{"compound": "NaCl-type erbium monophosphide", "method": "r2SCAN", "energy of the highest-frequency phonon mode [meV]": 40}